[rev-vdW-DF2] rhombohedral graphite (C), +1.5% equibiaxial strain in (0001): softest optical mode frequency at q = 0 (negative if unstable) = 854.7 cm^-1
[TPSS] S2Ti, 2D sheet: softest optical mode frequency at q = 0 (negative if unstable) = 121.0 cm^-1
[PBE+D3(BJ)] RbK5Br6 [C2/m]: softest optical mode frequency at q = 0 (negative if unstable) = 54.69 cm^-1
[DFT (PBE)] PtSnZr [F-43m]: softest optical mode frequency at q = 0 (negative if unstable) = 160.5 cm^-1, mean high-frequency relative permittivity = 17.44, direction-averaged n(0) = 4.177, optical birefringence (extraordinary minus ordinary) = 0.000
[PBE+D3] rock-salt INa, -1.5% uniaxial deformation along [111]: softest optical mode frequency at q = 0 (negative if unstable) = 124.1 cm^-1
[PBEsol+D3(BJ)-ATM] AsIn3P2 [P3m1]: softest optical mode frequency at q = 0 (negative if unstable) = 40.03 cm^-1
[r2SCAN meta-GGA] Al2CoRu [P4/mmm], under +2.25% shear between [110] and [001]: softest optical mode frequency at q = 0 (negative if unstable) = 186.6 cm^-1
[EAM (force field)] hcp Co [P63/mmc], +3.6% biaxial strain in the (0001) plane: softest optical mode frequency at q = 0 (negative if unstable) = 176.9 cm^-1
[r²SCAN+rVV10] CdO2Sn [P4mm]: softest optical mode frequency at q = 0 (negative if unstable) = 117.5 cm^-1
[GFN1-xTB (tight binding)] W2S3Se [P-3m1], +2.4% biaxial strain in the (0001) plane: softest optical mode frequency at q = 0 (negative if unstable) = 15.61 cm^-1
[DFT (PBEsol)] 1T-Li2MnO2, +1% uniaxial deformation along [0001]: softest optical mode frequency at q = 0 (negative if unstable) = 155.3 cm^-1
[DFT (PBEsol)] α-Al2O3 [R-3c], 10 GPa: softest optical mode frequency at q = 0 (negative if unstable) = 319.8 cm^-1, mean high-frequency relative permittivity = 3.223; vs experiment: Al2O3 (R-3c) at ambient pressure: electronic permittivity = 3.1 (single crystal, 300 K)